DFT results

[r2SCAN] C40 VSi2 (space group P6422), (11-20) surface, 5.3 Å film: mean distance to the nearest neighbour = 2.447 Å, distance between the film's outermost nuclei = 4.407 Å, shortest distance between two atoms = 2.396 Å
[r2SCAN] Ti3NSe (space group Cmcm, no. 63), (110) surface, thickness t = 12.2 Å: mean distance to the nearest neighbour = 2.142 Å, distance between the film's outermost nuclei = 11.53 Å, shortest distance between two atoms = 1.970 Å
[PBEsol] Nb2RuAl3 intermetallic, film with its surfaces parallel to the (10-10) planes, thickness ≈ 13 Å, indices referred to the ordered cell, Ge substituted for the outermost Al: mean distance to the nearest neighbour = 2.607 Å, height between the outermost atoms = 12.14 Å, distance from a replaced site to the nearest atom of the rest of the film = 2.477 Å
[PBEsol] Al2BPAs2 (space group P3m1, no. 156), (11-20) surface, thickness t = 3.7 Å: mean distance to the nearest neighbour = 2.165 Å, distance between the film's outermost nuclei = 2.598 Å, shortest distance between two atoms = 1.880 Å
[r2SCAN] In3PSb2 (space group Cm, no. 8), (010) surface, thickness t = 20.1 Å: mean distance to the nearest neighbour = 2.667 Å, distance between the film's outermost nuclei = 19.04 Å, shortest distance between two atoms = 2.539 Å
[r2SCAN] zirconium niobium aluminum carbide (ZrNbAlC) (space group P-6m2, no. 187), (11-20) surface, thickness t = 6.3 Å: mean distance to the nearest neighbour = 2.264 Å, distance between the film's outermost nuclei = 5.018 Å, shortest distance between two atoms = 2.033 Å
[r2SCAN] SrLaCo intermetallic (space group Cmcm, no. 63), (001) surface, thickness t = 3.9 Å: mean distance to the nearest neighbour = 2.512 Å, distance between the film's outermost nuclei = 3.494 Å, shortest distance between two atoms = 2.150 Å
[PBEsol] Ba3Pd3Cu intermetallic, film with its surfaces parallel to the (001) planes, thickness ≈ 15 Å, indices referred to the ordered cell, Rh substituted for the outermost Pd: mean distance to the nearest neighbour = 2.729 Å, height between the outermost atoms = 13.27 Å, distance from a replaced site to the nearest atom of the rest of the film = 2.557 Å
[r2SCAN] TiPt2Zn2 intermetallic (space group C2/m, no. 12), (001) surface, thickness t = 8.8 Å: mean distance to the nearest neighbour = 2.601 Å, distance between the film's outermost nuclei = 7.997 Å, shortest distance between two atoms = 2.549 Å
[r2SCAN] Hf3TaNi2 intermetallic (space group Fmm2, no. 42), (110) surface, thickness t = 6.6 Å: mean distance to the nearest neighbour = 2.575 Å, distance between the film's outermost nuclei = 5.584 Å, shortest distance between two atoms = 2.456 Å
[r2SCAN] Pd2NiAu intermetallic (space group R-3m, no. 166), (11-20) surface, thickness t = 5.5 Å: mean distance to the nearest neighbour = 2.518 Å, distance between the film's outermost nuclei = 4.234 Å, shortest distance between two atoms = 2.336 Å
[r2SCAN] HfTa2Nb2 intermetallic (space group R-3m, no. 166), (10-11) surface, thickness t = 11.7 Å: mean distance to the nearest neighbour = 2.695 Å, distance between the film's outermost nuclei = 10.62 Å, shortest distance between two atoms = 2.567 Å
[r2SCAN] titanium zinc nitride (Ti3ZnN) (space group P63/mmc, no. 194), (10-10) surface, thickness t = 14.7 Å: mean distance to the nearest neighbour = 2.199 Å, distance between the film's outermost nuclei = 13.10 Å, shortest distance between two atoms = 2.032 Å
[PBEsol] RhAsTe (space group P213, no. 198), (001) surface, thickness t = 12.3 Å: mean distance to the nearest neighbour = 2.477 Å, distance between the film's outermost nuclei = 10.79 Å, shortest distance between two atoms = 2.380 Å
[r²SCAN+rVV10] CoSeS (space group P3m1, no. 156), 2D slab, 1 layer thick: mean distance to the nearest neighbour = 2.263 Å, height between the outermost atoms = 2.688 Å, lattice constant a = 3.221 Å
[PBEsol] Nb4Mo intermetallic, film with its surfaces parallel to the (110) planes, ≈10-Å-thick layer, film plane {310} in the underlying cubic frame, outermost Nb exchanged for Ta: mean distance to the nearest neighbour = 2.697 Å, height between the outermost atoms = 8.773 Å, distance from a replaced site to the nearest atom of the rest of the film = 2.578 Å